Simulation summary

We ran HSE06 hybrid DFT on Zn_Al in tetragonal ZrCuAl2 (P4/mmm, no. 123) (site fraction 1/16) (remark: doubtful: it includes the strain energy of another functional's geometry) and found that its substitution energy is 0.62 eV. We ran DFT (PBEsol) on Cr_Mn in tetragonal Sc2TiMnSi2 (P-4m2, no. 115) (site fraction 1/4) and found that its substitution energy is 0.39 eV. We ran DFT (PBEsol) on Sb substituting for Te in KYTe2 (R-3m) (1 in 14) and found that its substitution energy is 2.22 eV. We ran DFT-LDA on Ta_Ti (14-fold site) in tetragonal Ti3Ru (P4/mmm, no. 123) (site fraction 1/24) (remark: doubtful: it includes the strain energy of another functional's geometry) and found that its substitution energy is 0.00 eV. We ran MACE-MPA-0 (machine-learned potential) on a vanadium atom occupying a Hf lattice site in tetragonal Hf2Co6B (P4/mmm, no. 123) (site fraction 1/8) and found that its substitution energy is 1.20 eV. When Sn_As in monoclinic RuAsP (P2/m, no. 10) (site fraction 1/8) is calculated with DFT (PBEsol), the substitution energy is 1.64 eV. When Cd_In (site 1 of 2) in tetragonal CrAu12In3 (P4/mmm, no. 123) (site fraction 1/6) is calculated with SevenNet-l3i5 (machine-learned potential), the substitution energy is 0.00 eV. When Na_Pb (next to 6 Te) in triclinic Pb7S2Te5 (P-1, no. 2) (site fraction 1/14) is calculated with OFR2 (remark: doubtful: it includes the strain energy of another functional's geometry), the substitution energy is -0.39 eV. We ran optB86b-vdW on Sn substituting for Bi in Mg2ScBiO6 (R3) (1 in 4) (remark: doubtful: it includes the strain energy of another functional's geometry) and found that its substitution energy is -0.68 eV. We ran PET-OMAD-S (machine-learned potential) on Mg_Ag (4-fold site) in orthorhombic Sr2Ag3InBi4 (C222, no. 21) (site fraction 1/9) and found that its substitution energy is -0.42 eV. When Cr_Si (site 2 of 3) in HP2-SiS2 (P21/c, no. 14) (site fraction 1/12) is calculated with DFT (PBEsol), the substitution energy is 1.33 eV. We ran DFT (PBEsol) on Mg_Al (next to 4 As) in rhombohedral Ga5Al2As6Sb (R3m, no. 160) (site fraction 1/6) (remark: doubtful: it relaxed to a cell whose proportions differ from the given one's by over 8%) and found that its substitution energy is 0.52 eV. When As_Si (site 2 of 2) in tetragonal Ti4Pt4GeSi3 (I-42m, no. 121) (site fraction 1/6) is calculated with HSE06 hybrid DFT (remark: doubtful: it includes the strain energy of another functional's geometry), the substitution energy is 1.29 eV. When Ag_Ni in D011 NiAl3 (site fraction 1/8) is calculated with MS1 (remark: doubtful: it includes the strain energy of another functional's geometry), the substitution energy is 1.81 eV. When Hf substituting for Zr in ZrPtGa (P-62c) (1 in 12) is calculated with r2SCAN+SOC (remark: doubtful: it includes the strain energy of another functional's geometry), the substitution energy is 0.11 eV. We ran PET-OMat-S (machine-learned potential) on S_P in tetragonal Cd2GeSiP4 (I-4, no. 82) (site fraction 1/20) and found that its substitution energy is -0.12 eV. We ran rVV10 on W substituting for Nb in 2H-NbSe2 (P63/mmc) (1 in 8) and found that its substitution energy is 1.06 eV. When Cd_Mg (site 1 of 2) in tetragonal Mg3Pt12Ge (P4/mmm, no. 123) (site fraction 1/6) is calculated with DFT-LDA (remark: doubtful: it includes the strain energy of another functional's geometry), the substitution energy is 1.77 eV. We ran DFT-LDA on S_Te in trigonal Ni2AgTe3 (P-3m1, no. 164) (site fraction 1/18) (remark: doubtful: it includes the strain energy of another functional's geometry) and found that its substitution energy is -0.69 eV. We ran OFR2 on Sc_Zr in rhombohedral Ti2ZrMoC4 (R3m, no. 160) (site fraction 1/4) and found that its substitution energy is 0.16 eV. When Ag_Ir (13-fold site) in tetragonal HfIr5Al4 (P4/mmm, no. 123) (site fraction 1/20) is calculated with r2SCAN+D3(BJ)-ATM (remark: doubtful: it includes the strain energy of another functional's geometry), the substitution energy is 2.27 eV. We ran PET-OMAD-S (machine-learned potential) on Na substituting for Hf (4-fold site) in Hf3Ge2 (P4/mbm) (1 in 18) and found that its substitution energy is 2.16 eV. When In substituting for Hg (site 2 of 2) in CdHg3Zn4Te8 (Pmm2) (1 in 6) is calculated with OFR2 (remark: doubtful: it includes the strain energy of another functional's geometry), the substitution energy is 0.23 eV. When Mo substituting for Nb in Ba2LaNbO6 (R-3) (1 in 4) is calculated with WC (remark: doubtful: it includes the strain energy of another functional's geometry), the substitution energy is 3.05 eV.